M06-SX run on Mg2Hg3SSe4 in Cm finished: median optical transition energy E_med = 5.292 eV
optB88-vdW run on CsC2N5(001) slab in C2/c, 15.0 Å thick finished: ionisation energy = 6.8 eV
EAM (force field) run on Ti4Pd4Au3 in I4/mmm (remark: doubtful: it relaxed to a cell whose proportions differ from the given one's by over 8%; without LO-TO splitting) finished: top zone-centre optical mode = 219 cm-1
PBEsol+D3 run on GaBiO4(010) slab in Cmmm, 10.1 Å thick finished: ionisation energy = 7.5 eV
DFT-r2SCAN run on coesite (silica), Li incorporated on the Si sublattice (Li_Si) (site 1 of 2), 1 in every 8 substituted finished: total spin magnetic moment of the cell = 3 Bohr magnetons, largest single-site spin moment (m_max) = 0.682 Bohr magnetons
DFT-r2SCAN run on CuFe2S3 in Pnma, neutral H interstitial (H_i), 24-atom host supercell (remark: doubtful) finished: spin polarization near the Fermi level = -2.48 %, total spin magnetic moment of the cell = 1.919 Bohr magnetons, largest single-site spin moment (m_max) = 2.786 Bohr magnetons
HSE12s run on Ir2ZnGa in Fm-3m (remark: doubtful) finished: DOS within ~0.4 eV of EF = 0.214 states/eV per atom
DFT-PBEsol run on Mg4RhPd2Au in R-3m, neutral Au-on-Rh antisite defect (Au_Rh), 32-atom host supercell finished: DOS within ~0.4 eV of EF = 0.364 states/eV per atom
DFT-PBEsol run on ordered In0.2Al0.8Sb in I-4m2 (remark: without LO-TO splitting) finished: top zone-centre optical mode = 328 cm-1
vdW-DF-cx run on CaMgP2Se6 in R3, isolated sheet, number of layers: 1 finished: ionisation energy = 6.2 eV
TASK run on Sc3CrS6 in R-3 finished: largest single-site spin moment (m_max) = 2.997 Bohr magnetons
DFT-HSE06 run on Mg2Cd3S4Se in R3m finished: unit-cell edge length a = 4.135 angstrom, unit-cell parameter c = 50.71 angstrom, density = 3.934 g/cc, avg. NN distance rNN = 2.512 angstrom, shortest interatomic distance d_min = 2.450 angstrom
DFT-PBEsol run on ZnSiO3 in Ibam, Co substituting for Si, 1 in 8 finished: ΔE_sub = 7.4 eV
DFT-r2SCAN run on YScIn2N4(110) slab in P4mm, 4.7 Å thick finished: γ_surf = 1.0 J/m2
DFT-HSE06 run on Ti4AgIn3 in I4/mmm, neutral vacancy on the In sublattice (V_In) (next to 4 In and 8 Ti), 32-atom host supercell finished: DOS within ~0.4 eV of EF = 0.760 states/eV per atom
DFT-PBEsol run on Y3Fe4B4C3 in I4/mmm finished: E_form = -0.4 eV atom⁻¹